First-principles data

| formula | symmetry | system | method | solution energy of Sn on the Si site [eV] | E_sol(Sn_Si) at the solubility limit [eV] | ΔV per Sn-for-Si substitution [Å3] |
|---|---|---|---|---|---|---|
| MnP-type PdSi | Pnma | dilute Sn solute | r2SCAN | 0.52 | 0.52 | 8.7 |